CsF₆KTc (space group P3̄1c) by r2SCAN => distance to the next valence band of its spin 0.00 eV, distance to the valence top of the other spin 2.74 eV